{"compound": "Ba₂LaRuO₆", "space_group": "R3̄", "system": "uniaxially strained by -1% along [112̄0]", "method": "PET-OMat-S (machine-learned potential)", "remark": "not the ground state", "lowest optical phonon frequency at Γ (imaginary shown as negative) [cm^-1]": 42.38}
{"compound": "MgHg4Se5", "space_group": "I-4", "method": "r2SCAN meta-GGA", "crystallographic density D_x [g/cm^3]": 7.031, "average nearest-neighbor distance ⟨d_NN⟩ [angstrom]": 2.626, "lattice parameter a [angstrom]": 9.699, "lattice parameter c [angstrom]": 6.134, "average nearest-neighbor distance at the 4-coordinate Mg site [angstrom]": 2.580}